DFT results

According to DFT-PBE, RuNiGe2 in P4/mmm (-1.5% biaxial strain in the (001) plane) has an a-axis length of 3.007 angstrom, a unit-cell parameter c of 5.929 angstrom, a density of 9.446 g/cm^3, an average distance from each atom to its closest neighbor of 2.577 angstrom, a shortest Ge–neighbor distance in the first coordination shell of 2.561 angstrom and a distance from Ge to its farthest first-shell neighbor of 3.073 angstrom.

At the DFT-PBEsol level, TiBi2AlO6 in R-3 (+2.4% biaxial strain in the (0001) plane) shows an a-axis length of 5.674 angstrom, a unit-cell parameter c of 12.67 angstrom, a density of 8.306 g/cm^3, an average distance from each atom to its closest neighbor of 2.052 angstrom, a shortest Ti–neighbor distance in the first coordination shell of 2.043 angstrom and a distance from Ti to its farthest first-shell neighbor of 2.043 angstrom.

At the DFT-PBE level, CoNi3B2 in Fmm2 (+1.5% uniaxial strain along [001]) shows an a-axis length of 4.218 angstrom, a lattice parameter b of 7.006 angstrom, a unit-cell parameter c of 7.149 angstrom, a density of 8.069 g/cm^3, an average distance from each atom to its closest neighbor of 2.126 angstrom and a shortest Co–neighbor distance in the first coordination shell of 2.118 angstrom.

At the DFT-PBE level, Fe2Pt3Ni in P2/m shows an a-axis length of 4.617 angstrom, a lattice parameter b of 2.726 angstrom, a unit-cell parameter c of 6.594 angstrom, a density of 15.13 g/cm^3, an average distance from each atom to its closest neighbor of 2.666 angstrom and an interaxial angle β in the conventional cell of 91.85 deg.

At the DFT-PBEsol level, TaW5Mo2 in Pm (-1% biaxial strain in the (010) plane) shows an a-axis length of 2.715 angstrom, a lattice parameter b of 4.506 angstrom, a unit-cell parameter c of 10.26 angstrom, a density of 17.16 g/cm^3, an average distance from each atom to its closest neighbor of 2.689 angstrom and a shortest W–neighbor distance in the first coordination shell of 2.679 angstrom.

According to PBE+U, Mn5Cr6VO16 in P1 has an a-axis length of 6.054 angstrom, a lattice parameter b of 6.071 angstrom and a unit-cell parameter c of 10.53 angstrom.

At the DFT-PBEsol level, Ga7AlSb8 in Pmm2 (-0.8% biaxial strain in the (001) plane) shows an a-axis length of 4.299 angstrom, a lattice parameter b of 8.600 angstrom, a unit-cell parameter c of 12.29 angstrom, a density of 5.444 g/cm^3, an average distance from each atom to its closest neighbor of 2.640 angstrom and a shortest Sb–neighbor distance in the first coordination shell of 2.637 angstrom.

At the DFT-PBE level, FeTaS4 in Cmmm shows an a-axis length of 7.869 angstrom, a lattice parameter b of 8.164 angstrom, a unit-cell parameter c of 3.416 angstrom, a density of 5.524 g/cm^3, an average distance from each atom to its closest neighbor of 2.313 angstrom and a shortest S–neighbor distance in the first coordination shell of 2.242 angstrom.

According to DFT-PBE, Y3Sc2AlN6 in P3m1 (-2.4% uniaxial strain along [11-20]) has an a-axis length of 3.304 angstrom, a unit-cell parameter c of 16.10 angstrom, a density of 5.190 g/cm^3, an average distance from each atom to its closest neighbor of 2.276 angstrom, a shortest Sc–neighbor distance in the first coordination shell of 2.273 angstrom and a distance from Sc to its farthest first-shell neighbor of 2.332 angstrom.

According to DFT-PBE, GeTiO4 in P-421m (+0.8% biaxial strain in the (001) plane) has an a-axis length of 4.587 angstrom, a unit-cell parameter c of 5.900 angstrom, a density of 4.935 g/cm^3, an average distance from each atom to its closest neighbor of 1.922 angstrom, a shortest O–neighbor distance in the first coordination shell of 1.908 angstrom and a distance from O to its farthest first-shell neighbor of 2.004 angstrom.

In the lab, RuAl (B2, Pm-3m) shows a density of 7.95 g/cm³. According to DFT (LDA), RuAl in P213 has an a-axis length of 4.754 angstrom, a density of 7.916 g/cm^3, an average distance from each atom to its closest neighbor of 2.432 angstrom and a minimum distance from Ru to any other atom of 2.432 angstrom.

At the PBE+U level, Cd4CoO5 in C2/m shows an a-axis length of 5.714 angstrom, a lattice parameter b of 3.315 angstrom, a unit-cell parameter c of 13.72 angstrom and an interaxial angle β in the conventional cell of 98.00 deg.